Task: estimate the HSE06 ΔSCF on r²SCAN+rVV10 geometries result for a surface Hf atom (bonded to 6 O, and to Cl of the adsorbate; 1.7 Å below the adsorbate-free surface's top heavy atom) beside the adsorbed product of the step O-H* + O-HfCl3* → (O)2HfCl2* + HCl (earlier: HfCl4 binds at O-H and loses Cl as HCl) on hydroxylated monoclinic HfO2(-111), with 2.3 terminal OH and 2.3 bridging OH per nm² (coverage 0.76 per nm²) (remark: its lab check passed, but had no case like this; its calibration, in a metal, may not carry over; the product may have lower forms; less sure for a transition metal in a compound).
Answer: Hf 4f7/2 XPS binding energy referred to the vacuum level of the surface before adsorption and calibrated to a single measured peak 21.70 eV